DFT results

r²SCAN run on Ba₂CaSeO₆ (Fm3̄m) finished: vibrational free energy (50 K) = 61 meV/atom, vibrational free energy (100 K) = 59 meV/atom, vibrational free energy (200 K) = 48 meV/atom, vibrational free energy (298 K) = 30 meV/atom, vibrational free energy (600 K) = -64 meV/atom, vibrational free energy (1000 K) = -245 meV/atom
r²SCAN run on D03 Ta₃W (Fm3̄m) finished: vibrational free energy (50 K) = 24 meV/atom, vibrational free energy (100 K) = 20 meV/atom, vibrational free energy (200 K) = -3 meV/atom, vibrational free energy (298 K) = -37 meV/atom, vibrational free energy (600 K) = -184 meV/atom, vibrational free energy (1000 K) = -440 meV/atom
r2SCAN+U run on NaCrF₆ (Pnma) finished: vibrational free energy (50 K) = 56 meV/atom, vibrational free energy (100 K) = 53 meV/atom, vibrational free energy (200 K) = 38 meV/atom, vibrational free energy (298 K) = 16 meV/atom, vibrational free energy (600 K) = -91 meV/atom, vibrational free energy (1000 K) = -290 meV/atom
r²SCAN run on TlCuZrSe₃ (Cmcm) finished: vibrational free energy (50 K) = 21 meV/atom, vibrational free energy (100 K) = 14 meV/atom, vibrational free energy (200 K) = -14 meV/atom, vibrational free energy (298 K) = -54 meV/atom, vibrational free energy (600 K) = -219 meV/atom, vibrational free energy (1000 K) = -498 meV/atom
r²SCAN run on hexagonal Mn₃Ge (P6₃/mmc) finished: vibrational free energy (50 K) = 32 meV/atom, vibrational free energy (100 K) = 29 meV/atom, vibrational free energy (200 K) = 13 meV/atom, vibrational free energy (298 K) = -15 meV/atom, vibrational free energy (600 K) = -142 meV/atom, vibrational free energy (1000 K) = -370 meV/atom
r2SCAN+rVV10 run on MgAl₂Se₄ (R3̄m) finished: vibrational free energy (50 K) = 37 meV/atom, vibrational free energy (100 K) = 34 meV/atom, vibrational free energy (200 K) = 17 meV/atom, vibrational free energy (298 K) = -11 meV/atom, vibrational free energy (600 K) = -136 meV/atom, vibrational free energy (1000 K) = -361 meV/atom
r²SCAN run on Mg₈B₅N₁₀I (Imma) finished: vibrational free energy (50 K) = 95 meV/atom, vibrational free energy (100 K) = 94 meV/atom, vibrational free energy (200 K) = 87 meV/atom, vibrational free energy (298 K) = 73 meV/atom, vibrational free energy (600 K) = 1 meV/atom, vibrational free energy (1000 K) = -147 meV/atom
r2SCAN+rVV10 run on KNiPS₄ (P4₂/mnm) finished: vibrational free energy (50 K) = 45 meV/atom, vibrational free energy (100 K) = 41 meV/atom, vibrational free energy (200 K) = 24 meV/atom, vibrational free energy (298 K) = -2 meV/atom, vibrational free energy (600 K) = -122 meV/atom, vibrational free energy (1000 K) = -339 meV/atom
r2SCAN+U run on MnP₂O₆ (C2/c) finished: vibrational free energy (50 K) = 96 meV/atom, vibrational free energy (100 K) = 95 meV/atom, vibrational free energy (200 K) = 87 meV/atom, vibrational free energy (298 K) = 74 meV/atom, vibrational free energy (600 K) = 2 meV/atom, vibrational free energy (1000 K) = -144 meV/atom
r²SCAN run on HfVGe (I4/mmm) finished: vibrational free energy (50 K) = 35 meV/atom, vibrational free energy (100 K) = 32 meV/atom, vibrational free energy (200 K) = 16 meV/atom, vibrational free energy (298 K) = -11 meV/atom, vibrational free energy (600 K) = -134 meV/atom, vibrational free energy (1000 K) = -357 meV/atom
r²SCAN run on TlMnAs3S6 (P31c) finished: vibrational free energy (50 K) = 32 meV/atom, vibrational free energy (100 K) = 27 meV/atom, vibrational free energy (200 K) = 5 meV/atom, vibrational free energy (298 K) = -27 meV/atom, vibrational free energy (600 K) = -168 meV/atom, vibrational free energy (1000 K) = -414 meV/atom
r²SCAN run on Na5Y4Si4O16F (I-4) finished: vibrational free energy (50 K) = 73 meV/atom, vibrational free energy (100 K) = 71 meV/atom, vibrational free energy (200 K) = 62 meV/atom, vibrational free energy (298 K) = 46 meV/atom, vibrational free energy (600 K) = -39 meV/atom, vibrational free energy (1000 K) = -207 meV/atom
r²SCAN run on Cu₂CdO₄ (I4₁/a) finished: vibrational free energy (50 K) = 67 meV/atom, vibrational free energy (100 K) = 65 meV/atom, vibrational free energy (200 K) = 56 meV/atom, vibrational free energy (298 K) = 40 meV/atom, vibrational free energy (600 K) = -47 meV/atom, vibrational free energy (1000 K) = -217 meV/atom
r²SCAN run on Mn₃Fe₂Ge₃ (P6₃/mcm) finished: vibrational free energy (50 K) = 34 meV/atom, vibrational free energy (100 K) = 31 meV/atom, vibrational free energy (200 K) = 15 meV/atom, vibrational free energy (298 K) = -13 meV/atom, vibrational free energy (600 K) = -138 meV/atom, vibrational free energy (1000 K) = -363 meV/atom
r²SCAN run on La₂AgCuO₂Te₂ (P4̄m2) finished: vibrational free energy (50 K) = 29 meV/atom, vibrational free energy (100 K) = 22 meV/atom, vibrational free energy (200 K) = -2 meV/atom, vibrational free energy (298 K) = -38 meV/atom, vibrational free energy (600 K) = -189 meV/atom, vibrational free energy (1000 K) = -449 meV/atom
r²SCAN run on HoPdBi (F4̄3m) finished: vibrational free energy (50 K) = 19 meV/atom, vibrational free energy (100 K) = 12 meV/atom, vibrational free energy (200 K) = -16 meV/atom, vibrational free energy (298 K) = -55 meV/atom, vibrational free energy (600 K) = -221 meV/atom, vibrational free energy (1000 K) = -500 meV/atom
r²SCAN run on t-AlF₃ finished: vibrational free energy (50 K) = 71 meV/atom, vibrational free energy (100 K) = 70 meV/atom, vibrational free energy (200 K) = 63 meV/atom, vibrational free energy (298 K) = 48 meV/atom, vibrational free energy (600 K) = -31 meV/atom, vibrational free energy (1000 K) = -191 meV/atom
r²SCAN run on CaCuTeF (P4/nmm) finished: vibrational free energy (50 K) = 28 meV/atom, vibrational free energy (100 K) = 23 meV/atom, vibrational free energy (200 K) = 0.0 meV/atom, vibrational free energy (298 K) = -33 meV/atom, vibrational free energy (600 K) = -178 meV/atom, vibrational free energy (1000 K) = -430 meV/atom
r²SCAN run on Ca2AlTiSi2O9F (P1) finished: vibrational free energy (50 K) = 84 meV/atom, vibrational free energy (100 K) = 83 meV/atom, vibrational free energy (200 K) = 76 meV/atom, vibrational free energy (298 K) = 64 meV/atom, vibrational free energy (600 K) = -7 meV/atom, vibrational free energy (1000 K) = -154 meV/atom
r2SCAN+rVV10 run on CsTmZnSe3 (Cmcm) finished: vibrational free energy (50 K) = 21 meV/atom, vibrational free energy (100 K) = 15 meV/atom, vibrational free energy (200 K) = -12 meV/atom, vibrational free energy (298 K) = -50 meV/atom, vibrational free energy (600 K) = -211 meV/atom, vibrational free energy (1000 K) = -485 meV/atom
r²SCAN run on Sr3V2H2O5 (Immm) finished: vibrational free energy (50 K) = 78 meV/atom, vibrational free energy (100 K) = 77 meV/atom, vibrational free energy (200 K) = 68 meV/atom, vibrational free energy (298 K) = 51 meV/atom, vibrational free energy (600 K) = -33 meV/atom, vibrational free energy (1000 K) = -198 meV/atom
r²SCAN run on petzite (Ag₃AuTe₂) finished: vibrational free energy (50 K) = 11 meV/atom, vibrational free energy (100 K) = 0.0 meV/atom, vibrational free energy (200 K) = -39 meV/atom, vibrational free energy (298 K) = -89 meV/atom, vibrational free energy (600 K) = -288 meV/atom, vibrational free energy (1000 K) = -613 meV/atom
r2SCAN+rVV10 run on Sn₃WO₆ (C2/c) finished: vibrational free energy (50 K) = 57 meV/atom, vibrational free energy (100 K) = 53 meV/atom, vibrational free energy (200 K) = 39 meV/atom, vibrational free energy (298 K) = 16 meV/atom, vibrational free energy (600 K) = -91 meV/atom, vibrational free energy (1000 K) = -290 meV/atom
r2SCAN+rVV10 run on Ba2GaSnAs (P21/m) finished: vibrational free energy (50 K) = 18 meV/atom, vibrational free energy (100 K) = 10 meV/atom, vibrational free energy (200 K) = -20 meV/atom, vibrational free energy (298 K) = -62 meV/atom, vibrational free energy (600 K) = -234 meV/atom, vibrational free energy (1000 K) = -523 meV/atom
r2SCAN+U run on LiMnO2 (Pmmn) finished: vibrational free energy (50 K) = 68 meV/atom, vibrational free energy (100 K) = 67 meV/atom, vibrational free energy (200 K) = 60 meV/atom, vibrational free energy (298 K) = 46 meV/atom, vibrational free energy (600 K) = -34 meV/atom, vibrational free energy (1000 K) = -195 meV/atom
r2SCAN+U run on Cs₂VF₆ (Cmcm) finished: vibrational free energy (50 K) = 42 meV/atom, vibrational free energy (100 K) = 37 meV/atom, vibrational free energy (200 K) = 17 meV/atom, vibrational free energy (298 K) = -13 meV/atom, vibrational free energy (600 K) = -144 meV/atom, vibrational free energy (1000 K) = -375 meV/atom
r²SCAN run on IrPTe (P2₁/c) finished: vibrational free energy (50 K) = 41 meV/atom, vibrational free energy (100 K) = 39 meV/atom, vibrational free energy (200 K) = 24 meV/atom, vibrational free energy (298 K) = 0.0 meV/atom, vibrational free energy (600 K) = -115 meV/atom, vibrational free energy (1000 K) = -325 meV/atom
r2SCAN+U run on BiCoO(PO₄) (P2₁/c) finished: vibrational free energy (50 K) = 77 meV/atom, vibrational free energy (100 K) = 75 meV/atom, vibrational free energy (200 K) = 64 meV/atom, vibrational free energy (298 K) = 47 meV/atom, vibrational free energy (600 K) = -40 meV/atom, vibrational free energy (1000 K) = -209 meV/atom
r²SCAN run on B2 YbIn finished: vibrational free energy (50 K) = 13 meV/atom, vibrational free energy (100 K) = 4 meV/atom, vibrational free energy (200 K) = -31 meV/atom, vibrational free energy (298 K) = -78 meV/atom, vibrational free energy (600 K) = -265 meV/atom, vibrational free energy (1000 K) = -575 meV/atom
r²SCAN run on Sr₂TeF₂ (I4/mmm) finished: vibrational free energy (50 K) = 30 meV/atom, vibrational free energy (100 K) = 26 meV/atom, vibrational free energy (200 K) = 6 meV/atom, vibrational free energy (298 K) = -25 meV/atom, vibrational free energy (600 K) = -163 meV/atom, vibrational free energy (1000 K) = -405 meV/atom
r2SCAN+rVV10 run on Ca2As (I4/mmm) finished: vibrational free energy (50 K) = 27 meV/atom, vibrational free energy (100 K) = 22 meV/atom, vibrational free energy (200 K) = 1 meV/atom, vibrational free energy (298 K) = -31 meV/atom, vibrational free energy (600 K) = -174 meV/atom, vibrational free energy (1000 K) = -423 meV/atom
r2SCAN+U run on MnAl₂TeO₈ (Cmmm) finished: vibrational free energy (50 K) = 86 meV/atom, vibrational free energy (100 K) = 86 meV/atom, vibrational free energy (200 K) = 81 meV/atom, vibrational free energy (298 K) = 71 meV/atom, vibrational free energy (600 K) = 9 meV/atom, vibrational free energy (1000 K) = -127 meV/atom